According to r2SCAN with spin–orbit coupling, holes in Cs3B6H12S4Br [P6_3mc] (remark: The holes are so heavy that they may hop rather than move in bands, which the calculation assumes) has a (S²σ/τ)_max at T = 600 K of 3.0 ×10¹⁰ W/(m K² s) and a (S²σ/τ)_max at T = 900 K of 3.4 ×10¹⁰ W/(m K² s).
According to HSE06 with spin–orbit coupling, holes in CdGa4As4Se [R3m] has a (S²σ/τ)_max at T = 300 K of 5.0 ×10¹⁰ W/(m K² s), a (S²σ/τ)_max at T = 600 K of 18 ×10¹⁰ W/(m K² s) and a (S²σ/τ)_max at T = 900 K of 35 ×10¹⁰ W/(m K² s).
According to HSE06 with spin–orbit coupling, electrons in CaMgTe2 [R-3m] has a (S²σ/τ)_max at T = 300 K of 14 ×10¹⁰ W/(m K² s), a (S²σ/τ)_max at T = 600 K of 48 ×10¹⁰ W/(m K² s) and a (S²σ/τ)_max at T = 900 K of 87 ×10¹⁰ W/(m K² s).
According to r2SCAN with spin–orbit coupling, electrons in Hg5Te4S [R3m] (remark: The undoped crystal's own electrons and holes change the coefficient by 10 μV/K or more up to 10¹⁹ per cm³ at 300 K, up to 10²⁰ at 600 K and up to 10²⁰ at 900 K, and the second set's often at heavier doping and lower temperature too. Those values hang on the gap, and on giving electrons and holes the same relaxation time. r2SCAN usually makes a gap too narrow) has a maximum PF/τ at 900 K with a Seebeck coefficient of at least 100 μV/K in magnitude of 6.4 ×10¹⁰ W/(m K² s).
According to HSE06 with spin–orbit coupling, holes in HgZn3Se4 [Pmn21] has a maximum PF/τ at 600 K with a Seebeck coefficient of at least 100 μV/K in magnitude of 16 ×10¹⁰ W/(m K² s).
According to r2SCAN with spin–orbit coupling, holes in Cd5TeSe4 [P3m1] (remark: The undoped crystal's own electrons and holes change the coefficient by 10 μV/K or more up to 10¹⁹ per cm³ at 600 K and up to 10¹⁹ at 900 K, and the second set's often at heavier doping and lower temperature too. Those values, of which some even have their sign reversed, hang on the gap, and on giving electrons and holes the same relaxation time. r2SCAN usually makes a gap too narrow. HSE06 gives these bands a gap of 0.58 eV) has a maximum PF/τ at 900 K with a Seebeck coefficient of at least 100 μV/K in magnitude of 5.7 ×10¹⁰ W/(m K² s).
At the HSE06 with spin–orbit coupling level, electrons in WMo2Se2S4 [P3m1] shows a (S²σ/τ)_max at T = 300 K of 5.7 ×10¹⁰ W/(m K² s), a (S²σ/τ)_max at T = 600 K of 15 ×10¹⁰ W/(m K² s) and a (S²σ/τ)_max at T = 900 K of 25 ×10¹⁰ W/(m K² s).
According to HSE06 with spin–orbit coupling, electrons in Na2GeS3 [P2_1/c] has a (S²σ/τ)_max at T = 300 K of 8.0 ×10¹⁰ W/(m K² s), a (S²σ/τ)_max at T = 600 K of 14 ×10¹⁰ W/(m K² s) and a (S²σ/τ)_max at T = 900 K of 17 ×10¹⁰ W/(m K² s).
At the HSE06 with spin–orbit coupling level, electrons in Nb2S9 [P-1] shows a (S²σ/τ)_max at T = 600 K of 16 ×10¹⁰ W/(m K² s) and a (S²σ/τ)_max at T = 900 K of 16 ×10¹⁰ W/(m K² s).
According to r2SCAN with spin–orbit coupling, electrons in Bi2Sn2Te5 [P-3m1] (remark: The undoped crystal's own electrons and holes change the coefficient by 10 μV/K or more up to 10¹⁹ per cm³ at 300 K, up to 10²⁰ at 600 K and up to 10²⁰ at 900 K, and the second set's often at heavier doping and lower temperature too. Those values, of which some even have their sign reversed, hang on the overlap, and on giving electrons and holes the same relaxation time. r2SCAN can close a real gap. HSE06 gives these bands no gap) has a (S²σ/τ)_max at T = 600 K of 27 ×10¹⁰ W/(m K² s) and a (S²σ/τ)_max at T = 900 K of 44 ×10¹⁰ W/(m K² s).
According to r2SCAN with spin–orbit coupling, electrons in Sr5Si2N6 [C2/c] has a (S²σ/τ)_max at T = 900 K of 12 ×10¹⁰ W/(m K² s).
At the r2SCAN with spin–orbit coupling level, holes in WTe2 [P-6m2] (remark: The undoped crystal's own electrons and holes change the coefficient by 10 μV/K or more up to 10¹⁹ per cm³ at 900 K, and the second set's often at heavier doping and lower temperature too. Those values hang on the gap, and on giving electrons and holes the same relaxation time. r2SCAN usually makes a gap too narrow) shows a (S²σ/τ)_max at T = 300 K of 5.8 ×10¹⁰ W/(m K² s), a (S²σ/τ)_max at T = 600 K of 13 ×10¹⁰ W/(m K² s) and a (S²σ/τ)_max at T = 900 K of 22 ×10¹⁰ W/(m K² s).